Compound; System; Functional; Remark; r(O-C) [Å]; r(O-Al) [Å]; r(O_ads–Si_surf) [Å]; Vertical position with respect to the top non-H surface atom prior to adsorption [Å]
surface of dried amorphous SiO2, with exposed Si atoms under strain and 1.4 free OH per square nanometre; "O atom (in C5H13AlO; bonded to C and Al, and to Si of the surface) of reacted AlMe2(OiPr) (inserted into a surface Si-O bond), surface coverage 0.69 nm⁻²"; r²SCAN+rVV10; "one small patch, and a learned potential made the glass; the surface is metastable, as it has a lower form; other products may be lower"; 1.49; 1.97; 1.67; 0.0